{"compound": "tetragonal Y2Rh4Ge3Sb", "space_group": "P-4m2, tetragonal", "method": "r2SCAN", "imaginary part of the interband dielectric function at 3 eV": 9.8, "imaginary part of the interband dielectric function at 5 eV": 7.6}
{"compound": "cubic Ba4SrB3N6", "space_group": "Im-3m, cubic", "method": "r2SCAN", "imaginary part of the interband dielectric function at 3 eV": 0.35, "imaginary part of the interband dielectric function at 5 eV": 1.2}